Relaxed structures from a DFT study of interstitial H near the interface of Si3N4 on the polar faces of Al0.25Ga0.75N

They can include metastable forms and reference structures, such as a clean host or a free molecule. Learned potentials proposed many of the starting structures, and made any amorphous part.

A periodic cell (Al20Ga55H22N146Si50, net moment 1 μB), relaxed in r2SCAN:
293
Lattice="11.4786 0 0 -0.4415 11.4701 0 -0.3003 -0.2072 23.7841" pbc="T T T"
N 10.216 1.218 0.397
N 0.064 6.624 0.534
N 7.493 10.353 0.605
N 7.037 1.953 0.726
N 9.19 4.396 0.699
N 6.114 4.995 0.776
N 2.137 8.881 0.839
N 10.587 9.662 0.778
N 4.268 11.065 0.805
N 1.655 0.408 0.932
N 3.861 2.697 0.858
N 0.807 3.54 0.866
N 5.256 8.016 0.912
N 3.129 5.792 0.954
N 8.339 7.329 0.964
Al 9.215 10.925 1.181
Ga 6.597 0.183 1.271
Al 0.435 1.675 1.335
Ga 8.761 2.509 1.276
Ga 10.154 7.84 1.331
Ga 5.721 3.15 1.394
Ga 10.975 4.872 1.41
Ga 1.813 7.033 1.377
Al 0.854 10.179 1.405
Ga 3.371 0.883 1.468
Ga 2.626 4.091 1.494
Ga 7.849 5.564 1.467
Al 4.791 6.252 1.457
Ga 7.026 8.653 1.456
Ga 3.918 9.3 1.505
N 9.223 10.927 3.134
N 8.804 2.507 3.249
N 6.554 0.179 3.266
N 0.369 1.747 3.252
N 5.686 3.294 3.346
N 10.979 4.838 3.319
N 10.127 7.836 3.292
N 0.872 10.071 3.314
N 3.5 0.946 3.402
N 2.599 4.046 3.429
N 7.837 5.528 3.387
N 4.845 6.309 3.378
N 1.752 7.1 3.373
N 6.961 8.618 3.393
N 3.906 9.303 3.425
Ga 1.693 0.435 3.922
Ga 10.108 1.214 3.907
Ga 7.009 1.972 3.905
Al 3.061 5.823 3.937
Ga 8.339 7.344 3.946
Ga 10.548 9.649 3.898
Ga 7.467 10.422 3.922
Ga 3.924 2.74 3.998
Ga 0.818 3.507 3.968
Ga 9.217 4.28 3.961
Al 6.103 5.035 3.979
Ga -0.017 6.604 3.998
Al 5.24 8.069 3.994
Al 2.146 8.847 3.995
Ga 4.376 11.129 3.999
N 1.7 0.453 5.891
N 10.105 1.214 5.867
N 6.997 1.938 5.88
N 3.909 2.742 5.936
N 0.784 3.536 5.921
N 9.263 4.289 5.906
N 6.115 5.027 5.862
N 3.008 5.839 5.859
N -0.022 6.552 5.947
N 8.341 7.355 5.893
N 5.207 8.12 5.879
N 2.17 8.846 5.896
N 10.538 9.651 5.858
N 7.432 10.45 5.886
N 4.388 11.121 5.96
Al 6.559 0.2 6.522
Ga 8.77 2.485 6.502
Ga 5.684 3.244 6.535
Ga 2.58 4.044 6.527
Al 10.992 4.795 6.527
Ga 7.882 5.554 6.492
Ga 4.787 6.314 6.518
Al 1.729 7.091 6.498
Ga 10.116 7.871 6.519
Ga 6.988 8.64 6.492
Al 3.906 9.359 6.51
Ga 0.834 10.138 6.543
Ga 9.214 10.909 6.53
Ga 3.467 0.951 6.555
Ga 0.389 1.729 6.554
N 6.543 0.21 8.427
N 8.761 2.496 8.447
N 10.996 4.787 8.422
N 7.831 5.551 8.431
N 1.73 7.093 8.387
N 6.95 8.624 8.44
N 3.928 9.326 8.405
N 3.428 0.994 8.521
N 0.419 1.696 8.526
N 5.64 3.277 8.494
N 2.616 4.002 8.488
N 4.833 6.312 8.478
N 10.108 7.909 8.465
N 0.847 10.187 8.517
N 9.214 10.911 8.485
Ga 9.201 4.307 9.03
Ga -0.038 6.603 9.03
Ga 8.318 7.358 9.014
Al 5.227 8.089 9.029
Ga 10.089 1.231 9.111
Ga 6.987 1.99 9.095
Al 3.904 2.75 9.104
Ga 0.845 3.513 9.136
Al 6.112 5.029 9.054
Ga 3.026 5.812 9.095
Ga 2.158 8.857 9.113
Ga 7.431 10.404 9.085
Ga 4.316 11.129 9.066
Al 1.721 0.449 9.164
Ga 10.56 9.69 9.188
N 8.34 7.383 10.925
N 5.209 8.089 10.918
N 3.902 2.763 11.005
N 9.191 4.313 10.956
N 6.127 5.002 10.951
N 2.964 5.843 11.044
N -0.022 6.646 10.954
N 7.429 10.411 11.049
N 4.266 11.049 11.008
N 1.685 0.453 11.089
N 10.066 1.296 11.057
N 7.039 1.978 11.069
N 0.816 3.495 11.137
N 2.178 8.809 11.084
N 10.555 9.755 11.21
Ga 10.964 4.869 11.532
Ga 6.464 0.166 11.606
Al 8.784 2.58 11.588
Ga 5.668 3.228 11.636
Ga 7.858 5.624 11.591
Ga 4.783 6.276 11.567
Ga 10.091 7.903 11.613
Ga 6.98 8.597 11.572
Al 3.927 9.269 11.612
Ga 3.472 0.966 11.712
Al 0.352 1.705 11.656
Al 1.666 7.073 11.682
Ga 2.603 4.057 11.788
Ga 9.127 11.026 11.762
Ga 0.939 10.119 11.872
H 0.229 1.503 13.234
H 3.696 1.115 13.29
N 6.089 0.01 13.44
N 8.933 2.952 13.397
N 10.784 5.213 13.46
N 8.066 5.784 13.509
N 5.002 6.123 13.468
N 9.978 7.832 13.509
N 6.969 8.298 13.462
N 1.383 7.16 13.554
N 4.046 8.704 13.566
N 5.567 3.144 13.734
N 2.945 4.284 13.665
N 9.009 0.002 13.818
N 1.548 9.839 13.828
H 6.54 3.394 13.95
H -0.025 4.547 13.879
Si 9.138 4.576 13.942
Si 8.38 7.432 14.029
H 4.248 9.64 13.958
Si -0.226 6.856 14.126
Si 5.481 7.634 14.064
Si 4.548 4.664 14.217
H 0.435 2.652 14.302
Si 2.368 8.354 14.325
H 9.31 10.978 14.371
Si 5.601 1.344 14.469
Si 6.948 11.181 14.513
Si 8.826 1.726 14.578
N 0.54 3.395 15.006
Si 2.161 3.906 15.127
Si 0.861 10.604 15.124
N 7.251 1.39 15.167
N 1.499 0.807 15.397
N 9.197 4.335 15.611
N 10.637 10.653 15.56
N 3.353 2.74 15.716
N 8.446 7.875 15.742
N 4.648 0.468 15.79
N 10.079 1.848 15.786
N 5.68 7.676 15.778
N 6.581 10.191 15.831
N 4.698 4.835 15.949
N -0.394 6.817 15.882
Si 10.609 3.468 16.033
N 2.789 8.058 16.014
Si 3.006 1.177 16.149
Si -0.126 0.812 16.159
H 9.048 5.137 16.208
N 1.933 5.259 16.261
Si 7.024 8.607 16.36
Si 4.532 3.344 16.84
Si 9.793 7.608 16.77
Si 4.353 7.937 16.762
N 1.246 10.019 16.76
Si 5.259 10.868 16.819
H 6.426 2.067 16.97
Si 0.481 5.769 17.02
Si 3.431 5.392 17.058
Si -0.398 10.204 17.183
N 4.218 9.582 17.404
N 11.065 4.216 17.477
Si 2.484 9.178 17.455
N 5.679 2.367 17.603
H 6.826 6.015 17.599
N 2.578 1.348 17.798
N 10.248 8.941 17.839
N -0.179 0.321 17.891
N 9.402 6.45 17.958
N 4.042 6.697 17.952
N 6.803 0.105 18.112
N 3.493 4.002 18.064
N 7.053 8.77 18.083
H 2.004 0.622 18.199
H 8.766 2.153 18.463
N 0.574 6.771 18.456
Si 7.912 5.981 18.589
Si 2.696 2.72 18.805
Si 10.053 3.904 18.912
Si 7.277 10.344 18.909
Si 5.834 1.272 19.043
N 9.621 2.219 19.012
N 8.346 4.426 19.16
N 2.058 8.879 19.183
Si 10.33 0.694 19.301
Si 10.543 6.541 19.266
Si 10.021 9.316 19.54
N 8.914 10.711 19.459
Si 4.251 6.261 19.671
Si 6.469 8.1 19.65
Si 1.592 7.295 19.785
N 4.96 -0.118 19.881
N 3.894 2.234 19.938
N 1.352 3.055 19.854
N 10.933 4.985 19.944
N 5.408 4.867 20.02
N 2.546 5.875 20.107
N 7.449 6.766 20.065
N 6.445 2.474 20.249
N 9.807 7.788 20.225
N 4.846 7.861 20.163
Si 7.099 4.103 20.275
N 6.588 9.677 20.339
N 2.095 0.347 20.364
Si 1.642 10.082 20.43
Si 1.15 4.69 20.462
N -0.1 9.919 20.468
Si 4.916 3.335 20.636
Si 3.743 0.689 20.682
Si 4.762 9.668 20.707
Si 1.127 1.639 20.928
N 10.964 1.019 21.032
H -0.45 10.715 21.013
H 7.715 1.699 21.208
Si 8.612 7.222 21.337
H 0.125 8.255 21.345
N 0.676 7.398 21.385
N 2.998 9.866 21.533
H 8.081 0.168 21.934
N 8.208 1.238 22.017
N 7.386 4.322 22.033
N 0.884 4.905 22.184
N 9.592 5.998 22.211
N 4.539 3.6 22.287
N 4.041 0.895 22.36
Si 9.931 1.534 22.414
N 1.701 2.326 22.414
N 10.261 3.208 22.431
H 5.466 6.106 22.394
N 7.904 8.292 22.378
N 5.289 9.903 22.386
Si -0.132 6.261 22.495
Si 7.024 9.722 22.472
Si 8.996 4.445 22.72
H 7.581 1.476 22.837
Si 5.787 4.731 22.811
Si 3.884 10.74 22.845
Si 3.443 2.383 22.928
Si 0.49 3.454 22.934
H 10.316 9.406 23.539
H 1.913 8.651 23.601
H 7.975 7.347 23.711
H 4.942 7.876 23.675

A periodic cell (Al20Ga55H22N146Si50, charge +1), relaxed in r2SCAN:
293
Lattice="11.4786 0 0 -0.4415 11.4701 0 -0.3003 -0.2072 23.7841" pbc="T T T"
N 10.206 1.202 0.362
N 0.063 6.613 0.536
N 7.49 10.357 0.467
N 7.027 1.938 0.693
N 9.187 4.389 0.698
N 6.108 4.985 0.778
N 2.13 8.869 0.836
N 10.586 9.646 0.761
N 4.247 11.056 0.805
N 1.648 0.397 0.915
N 3.853 2.689 0.861
N 0.796 3.53 0.862
N 3.125 5.784 0.944
N 5.249 8.006 0.907
N 8.342 7.312 0.966
Al 9.221 10.914 1.144
Ga 6.573 0.185 1.249
Al 0.43 1.666 1.328
Ga 8.744 2.499 1.259
Ga 10.164 7.829 1.339
Ga 5.716 3.136 1.393
Ga 10.971 4.861 1.418
Ga 1.811 7.022 1.385
Ga 7.022 8.63 1.439
Al 0.851 10.171 1.404
Ga 3.353 0.881 1.481
Ga 2.619 4.087 1.498
Ga 7.843 5.543 1.479
Al 4.783 6.237 1.468
Ga 3.903 9.289 1.512
N 9.206 10.916 3.093
N 6.55 0.165 3.237
N 0.362 1.737 3.242
N 8.795 2.5 3.23
N 5.683 3.284 3.34
N 10.974 4.831 3.321
N 10.122 7.83 3.289
N 0.865 10.066 3.309
N 3.493 0.94 3.404
N 2.592 4.041 3.428
N 7.832 5.522 3.389
N 4.84 6.302 3.379
N 1.747 7.093 3.374
N 6.958 8.619 3.361
N 3.9 9.295 3.423
Ga 1.684 0.428 3.931
Ga 10.098 1.206 3.893
Ga 7.005 1.963 3.901
Al 3.054 5.817 3.948
Ga 8.336 7.339 3.947
Ga 10.541 9.645 3.892
Ga 7.462 10.42 3.918
Ga 3.919 2.736 4.003
Ga 0.812 3.498 3.971
Ga 9.212 4.27 3.964
Al 6.098 5.025 3.984
Ga -0.021 6.597 4.004
Al 5.235 8.063 3.993
Al 2.138 8.841 4
Ga 4.371 11.123 3.998
N 10.532 9.65 5.849
N 1.696 0.45 5.892
N 10.099 1.209 5.852
N 6.993 1.932 5.871
N 3.905 2.74 5.936
N 0.779 3.532 5.921
N 9.258 4.285 5.904
N 6.111 5.022 5.863
N 3.004 5.836 5.863
N -0.027 6.55 5.947
N 8.335 7.354 5.887
N 5.207 8.118 5.873
N 2.166 8.843 5.896
N 7.428 10.446 5.875
N 4.386 11.118 5.954
Al 6.556 0.196 6.523
Ga 8.766 2.479 6.501
Ga 5.681 3.24 6.539
Ga 2.576 4.04 6.533
Al 10.988 4.792 6.531
Ga 7.878 5.551 6.495
Ga 4.785 6.311 6.523
Al 1.725 7.088 6.505
Ga 10.111 7.87 6.52
Ga 6.985 8.638 6.497
Al 3.904 9.356 6.512
Ga 0.829 10.135 6.546
Ga 9.21 10.907 6.529
Ga 3.464 0.948 6.559
Ga 0.382 1.726 6.555
N 6.542 0.209 8.426
N 8.759 2.496 8.445
N 10.993 4.788 8.425
N 7.83 5.553 8.432
N 1.728 7.093 8.391
N 6.949 8.626 8.441
N 3.927 9.327 8.406
N 3.427 0.993 8.522
N 0.416 1.697 8.525
N 5.639 3.277 8.495
N 2.615 4.002 8.491
N 4.832 6.314 8.48
N 10.105 7.91 8.464
N 0.844 10.186 8.518
N 9.211 10.912 8.483
Ga 9.199 4.308 9.033
Ga -0.041 6.604 9.034
Ga 8.316 7.359 9.021
Al 5.226 8.09 9.034
Ga 10.087 1.232 9.114
Ga 6.986 1.989 9.099
Al 3.902 2.75 9.107
Ga 0.842 3.514 9.139
Al 6.111 5.03 9.058
Ga 3.025 5.813 9.101
Ga 2.157 8.857 9.116
Ga 7.43 10.406 9.089
Ga 4.316 11.13 9.071
Al 1.718 0.45 9.167
Ga 10.557 9.69 9.19
N 8.339 7.388 10.932
N 5.212 8.094 10.924
N 3.902 2.766 11.008
N 9.189 4.318 10.96
N 6.126 5.006 10.956
N 2.966 5.847 11.049
N -0.024 6.652 10.96
N 4.267 11.053 11.014
N 1.685 0.457 11.093
N 10.066 1.301 11.06
N 7.039 1.98 11.073
N 0.816 3.5 11.141
N 2.179 8.812 11.088
N 7.429 10.415 11.052
N 10.554 9.758 11.212
Ga 10.963 4.874 11.534
Ga 6.465 0.168 11.614
Al 8.784 2.585 11.592
Ga 5.669 3.231 11.637
Ga 7.857 5.63 11.598
Ga 4.784 6.283 11.574
Ga 10.089 7.908 11.621
Ga 6.981 8.603 11.58
Al 3.928 9.273 11.616
Ga 3.473 0.97 11.717
Al 0.352 1.71 11.66
Al 1.666 7.077 11.686
Ga 2.605 4.062 11.79
Ga 9.127 11.03 11.763
Ga 0.939 10.123 11.87
H 0.227 1.514 13.24
H 3.706 1.12 13.296
N 8.931 2.961 13.402
N 6.095 0.012 13.452
N 10.784 5.222 13.465
N 8.066 5.797 13.52
N 5.01 6.137 13.477
N 9.977 7.843 13.523
N 6.974 8.317 13.477
N 1.386 7.164 13.561
N 4.05 8.712 13.577
N 5.574 3.152 13.739
N 2.954 4.292 13.669
N 9.011 0.009 13.825
N 1.554 9.843 13.831
H 6.549 3.401 13.949
H -0.022 4.557 13.879
Si 9.138 4.586 13.947
Si 8.38 7.444 14.043
H 4.248 9.652 13.961
Si -0.224 6.864 14.129
Si 5.488 7.648 14.076
Si 4.559 4.674 14.218
H 0.442 2.668 14.3
Si 2.372 8.36 14.327
H 9.315 10.987 14.371
Si 5.611 1.353 14.472
Si 6.954 11.186 14.525
Si 8.829 1.734 14.58
N 0.55 3.404 15.012
Si 2.171 3.915 15.128
Si 0.867 10.611 15.123
N 7.257 1.398 15.178
N 1.509 0.814 15.396
N 9.202 4.345 15.617
N 10.642 10.664 15.558
N 3.365 2.752 15.724
N 4.659 0.481 15.802
N 10.085 1.859 15.789
N 5.689 7.695 15.796
N 8.445 7.891 15.767
N -0.389 6.827 15.89
N 6.594 10.211 15.864
Si 10.616 3.479 16.032
N 4.711 4.85 15.953
N 2.794 8.066 16.024
Si -0.117 0.825 16.148
Si 3.017 1.187 16.145
H 9.058 5.151 16.209
N 1.945 5.266 16.27
Si 7.026 8.627 16.39
Si 4.551 3.358 16.837
Si 9.801 7.617 16.776
Si 4.356 7.952 16.77
N 1.245 10.027 16.764
Si 5.26 10.883 16.834
H 6.452 2.086 16.985
Si 0.493 5.778 17.02
Si 3.445 5.402 17.061
Si -0.398 10.216 17.178
N 4.218 9.594 17.416
N 11.072 4.226 17.48
Si 2.486 9.189 17.454
N 5.702 2.389 17.613
H 6.826 6.044 17.614
N 2.586 1.349 17.796
N 10.245 8.959 17.847
N -0.174 0.331 17.888
N 9.409 6.464 17.97
N 4.053 6.708 17.963
N 3.516 4.014 18.072
N 7.042 8.807 18.135
N 6.793 0.12 18.154
H 1.99 0.635 18.184
H 8.78 2.164 18.44
N 0.587 6.78 18.461
Si 7.919 5.994 18.595
Si 2.725 2.721 18.794
Si 10.06 3.916 18.909
Si 7.282 10.375 18.95
N 9.623 2.232 19.011
Si 5.806 1.3 19.055
N 8.353 4.442 19.171
N 2.065 8.888 19.19
Si 10.344 0.714 19.287
Si 10.561 6.542 19.267
Si 10.028 9.326 19.542
N 8.921 10.733 19.488
Si 4.259 6.268 19.67
Si 6.495 8.124 19.692
Si 1.6 7.302 19.791
N 4.953 -0.153 19.902
N 3.971 2.203 19.888
N 1.407 3.061 19.868
N 10.951 4.985 19.946
N 5.419 4.872 20.03
N 2.56 5.888 20.119
N 7.456 6.774 20.085
N 9.825 7.794 20.23
N 4.863 7.885 20.176
N 6.474 2.475 20.284
Si 7.107 4.119 20.284
N 2.1 0.353 20.356
N 6.641 9.706 20.446
Si 1.626 10.088 20.425
Si 1.17 4.694 20.466
N -0.106 9.928 20.48
Si 4.929 3.338 20.646
Si 3.745 0.684 20.678
Si 4.695 9.661 20.703
Si 1.137 1.645 20.924
N 10.975 1.029 21.018
H -0.449 10.735 21.011
H 7.636 1.788 21.226
Si 8.644 7.204 21.326
H 8.17 0.236 21.447
N 0.683 7.396 21.395
H 0.134 8.254 21.361
N 2.958 9.85 21.548
N 8.213 1.151 21.907
N 7.382 4.33 22.042
N 0.884 4.895 22.186
N 9.597 5.991 22.213
N 4.523 3.597 22.285
N 4.03 0.892 22.356
Si 9.935 1.523 22.393
N 1.695 2.318 22.419
N 10.242 3.199 22.419
H 5.455 6.102 22.401
N 7.957 8.307 22.369
N 5.223 9.88 22.389
Si -0.122 6.255 22.502
Si 6.874 9.536 22.496
Si 8.991 4.439 22.726
H 7.587 1.167 22.751
Si 5.778 4.725 22.818
Si 3.43 2.379 22.936
Si 0.48 3.446 22.933
Si 3.817 10.736 22.857
H 10.34 9.376 23.525
H 1.903 8.632 23.598
H 8.004 7.28 23.722
H 4.89 7.83 23.671

A periodic cell (Al20Ga55H22N146Si50, charge +1), relaxed in r2SCAN:
293
Lattice="11.4786 0 0 -0.4415 11.4701 0 -0.3003 -0.2072 23.7841" pbc="T T T"
H 7.27 10.283 0.016
N 10.193 1.2 0.471
N 0.038 6.629 0.534
N 6.994 1.972 0.748
N 9.166 4.407 0.679
N 3.831 2.711 0.841
N 0.748 3.522 0.839
N 6.084 5.023 0.775
N 2.123 8.897 0.835
N 10.561 9.679 0.814
N 4.299 11.081 0.775
N 1.633 0.416 0.93
N 3.1 5.803 0.928
N 8.3 7.37 0.915
N 5.241 8.04 0.909
N 7.467 10.418 0.997
Ga 8.739 2.499 1.256
Ga 10.138 7.858 1.333
Al 9.25 10.962 1.316
Ga 6.535 0.273 1.428
Al 0.404 1.676 1.357
Ga 5.692 3.175 1.406
Ga 10.949 4.872 1.404
Ga 1.791 7.047 1.374
Al 0.838 10.188 1.41
Ga 3.351 0.887 1.451
Ga 2.577 4.102 1.465
Ga 7.835 5.576 1.453
Al 4.753 6.272 1.46
Ga 6.984 8.628 1.55
Ga 3.897 9.327 1.497
N 8.785 2.513 3.249
N 9.225 10.937 3.228
N 0.357 1.753 3.268
N 10.962 4.844 3.31
N 10.101 7.841 3.288
N 0.859 10.077 3.318
N 6.526 0.207 3.366
N 3.487 0.953 3.386
N 5.664 3.315 3.352
N 2.575 4.056 3.404
N 7.822 5.546 3.368
N 4.819 6.326 3.372
N 1.735 7.11 3.366
N 3.895 9.32 3.417
N 6.945 8.612 3.452
Ga 1.68 0.443 3.929
Ga 10.097 1.24 3.943
Ga 6.996 2.01 3.944
Al 3.038 5.828 3.935
Ga 10.546 9.648 3.931
Ga 3.9 2.752 3.992
Ga 0.803 3.516 3.969
Ga 9.2 4.286 3.956
Al 6.084 5.054 3.976
Ga -0.034 6.609 3.993
Ga 8.331 7.343 3.981
Al 5.213 8.077 4.018
Al 2.134 8.855 3.996
Ga 7.455 10.433 3.972
Ga 4.342 11.142 4.037
N 1.692 0.46 5.894
N 10.095 1.227 5.892
N 6.986 1.956 5.905
N 3.894 2.75 5.929
N 0.773 3.543 5.92
N 9.251 4.299 5.9
N 6.104 5.041 5.858
N 2.996 5.843 5.853
N -0.032 6.558 5.94
N 8.334 7.359 5.912
N 5.189 8.128 5.893
N 2.162 8.852 5.896
N 10.535 9.651 5.879
N 7.421 10.456 5.919
N 4.368 11.129 5.984
Al 6.546 0.211 6.536
Ga 8.761 2.498 6.517
Ga 5.668 3.259 6.539
Ga 2.568 4.05 6.527
Al 10.982 4.801 6.524
Ga 7.872 5.556 6.499
Ga 4.773 6.319 6.521
Al 1.719 7.096 6.495
Ga 10.112 7.873 6.533
Ga 6.975 8.643 6.506
Al 3.891 9.365 6.526
Ga 9.21 10.916 6.543
Ga 3.452 0.963 6.566
Ga 0.383 1.737 6.562
Ga 0.83 10.144 6.552
N 6.536 0.215 8.437
N 10.991 4.79 8.418
N 7.827 5.553 8.433
N 1.726 7.096 8.382
N 6.945 8.626 8.448
N 3.921 9.329 8.415
N 3.422 1.001 8.527
N 0.417 1.7 8.531
N 8.757 2.502 8.456
N 5.631 3.283 8.494
N 2.611 4.006 8.485
N 4.827 6.315 8.477
N 10.106 7.911 8.473
N 0.846 10.192 8.524
N 9.212 10.915 8.493
Ga 9.199 4.312 9.03
Ga -0.039 6.603 9.027
Ga 8.315 7.36 9.015
Al 5.222 8.091 9.03
Ga 10.088 1.236 9.111
Ga 6.981 1.997 9.094
Al 3.898 2.756 9.105
Ga 0.841 3.517 9.134
Al 6.107 5.033 9.051
Ga 3.02 5.814 9.09
Ga 2.153 8.857 9.113
Ga 7.428 10.408 9.084
Ga 4.308 11.134 9.067
Al 1.718 0.455 9.172
Ga 10.559 9.693 9.188
N 6.129 5.003 10.944
N -0.018 6.644 10.949
N 8.343 7.383 10.924
N 5.211 8.088 10.917
N 3.903 2.765 11.005
N 9.193 4.314 10.953
N 2.965 5.842 11.038
N 7.431 10.412 11.046
N 4.262 11.05 11.009
N 1.689 0.457 11.101
N 10.069 1.297 11.056
N 7.039 1.98 11.066
N 0.818 3.497 11.134
N 2.179 8.807 11.081
N 10.559 9.756 11.208
Ga 10.966 4.868 11.523
Ga 6.465 0.167 11.588
Al 8.786 2.58 11.579
Ga 5.671 3.232 11.626
Ga 7.86 5.622 11.579
Ga 4.783 6.273 11.552
Ga 10.099 7.903 11.598
Ga 6.983 8.598 11.56
Al 3.927 9.268 11.603
Ga 3.479 0.971 11.712
Al 0.352 1.709 11.657
Al 1.67 7.071 11.672
Ga 9.132 11.026 11.75
Ga 2.603 4.059 11.779
Ga 0.942 10.119 11.862
H 0.224 1.516 13.236
H 3.75 1.136 13.295
N 6.093 0.008 13.422
N 8.938 2.948 13.387
N 10.792 5.204 13.452
N 8.072 5.775 13.497
N 5.005 6.112 13.453
N 1.396 7.15 13.546
N 9.993 7.822 13.495
N 6.979 8.288 13.451
N 4.056 8.695 13.557
N 5.577 3.147 13.728
N 2.954 4.272 13.658
N 9.018 0.002 13.804
N 1.572 9.833 13.816
H 6.551 3.399 13.94
H -0.016 4.538 13.866
Si 9.145 4.57 13.93
H 4.26 9.632 13.944
Si 8.395 7.418 13.999
Si 5.488 7.621 14.036
Si -0.212 6.844 14.108
Si 4.557 4.658 14.205
H 0.44 2.653 14.287
Si 2.38 8.345 14.309
Si 5.602 1.349 14.435
H 9.317 10.976 14.351
Si 6.956 11.187 14.482
Si 8.832 1.724 14.563
N 0.55 3.385 15.004
N 7.254 1.389 15.15
Si 2.17 3.898 15.114
Si 0.89 10.606 15.105
N 1.521 0.809 15.373
N 10.665 10.653 15.534
N 9.201 4.329 15.602
N 3.37 2.742 15.718
N 8.466 7.86 15.712
N 4.659 0.476 15.775
N 10.085 1.841 15.774
N 5.686 7.655 15.752
N 6.587 10.177 15.786
N 4.71 4.841 15.945
N -0.376 6.801 15.866
Si 10.612 3.461 16.02
N 2.8 8.047 16.006
Si -0.107 0.815 16.128
Si 3.019 1.177 16.134
H 9.058 5.135 16.195
N 1.945 5.252 16.245
Si 7.035 8.587 16.287
Si 9.814 7.599 16.736
Si 4.366 7.935 16.736
Si 4.537 3.357 16.837
N 1.28 10.031 16.753
Si 5.259 10.856 16.754
H 6.451 2.114 16.971
Si 3.438 5.4 17.042
Si 0.496 5.755 17
Si -0.37 10.209 17.152
Si 2.502 9.166 17.445
N 4.239 9.577 17.386
N 11.068 4.208 17.468
N 5.712 2.406 17.622
H 6.815 6.062 17.652
N 2.593 1.344 17.787
N 10.296 8.926 17.796
N -0.152 0.325 17.863
N 9.414 6.443 17.93
N 4.052 6.706 17.945
N 6.827 0.116 18.024
N 7.081 8.762 18.008
N 3.493 4.016 18.06
H 2.006 0.621 18.177
H 8.775 2.134 18.415
N 0.608 6.743 18.447
Si 7.937 6.013 18.601
Si 7.357 10.36 18.73
Si 2.679 2.728 18.777
Si 10.048 3.889 18.896
Si 5.838 1.239 18.963
N 9.617 2.209 18.983
N 8.332 4.443 19.171
Si 10.569 6.512 19.226
N 2.104 8.853 19.192
Si 10.35 0.691 19.271
N 8.96 10.679 19.369
Si 10.099 9.3 19.494
Si 6.498 8.119 19.566
Si 4.248 6.299 19.654
N 4.976 -0.076 19.822
N 1.34 3.03 19.841
Si 1.598 7.274 19.796
N 3.895 2.271 19.908
N 10.92 4.969 19.93
N 5.424 4.89 19.995
N 2.567 5.867 20.135
N 7.485 6.833 20.088
N 4.891 7.913 20.131
N 9.886 7.771 20.166
N 6.628 9.749 20.171
N 6.44 2.477 20.283
Si 7.091 4.202 20.298
N 2.136 0.329 20.365
Si 1.706 10.066 20.431
Si 1.12 4.656 20.468
N -0.038 9.894 20.451
Si 4.837 3.414 20.63
Si 3.767 0.729 20.656
Si 4.773 9.718 20.668
Si 1.116 1.599 20.912
N 10.974 0.947 20.992
H -0.4 10.702 20.973
H 6.805 1.989 21.102
Si 8.689 7.365 21.319
N 0.694 7.367 21.41
H 0.153 8.232 21.371
N 3.13 9.889 21.528
Si 7.249 10.085 21.769
N 8.343 0.297 22.044
N 7.331 4.326 22.038
N 0.772 4.829 22.18
N 9.538 6.023 22.21
N 8.185 8.732 22.167
N 4.086 0.955 22.323
N 4.48 3.655 22.27
N 5.522 10.144 22.262
Si 9.81 1.26 22.386
N 1.662 2.292 22.4
N 10.104 3.04 22.38
H 5.45 6.136 22.382
Si -0.165 6.242 22.505
H 7.643 0.703 22.684
Si 8.959 4.405 22.698
Si 5.745 4.759 22.823
Si 4.043 10.828 22.817
Si 3.399 2.401 22.918
Si 0.367 3.355 22.904
H 1.898 8.669 23.598
H 10.214 9.451 23.574
H 7.94 7.322 23.689
H 4.97 7.89 23.673
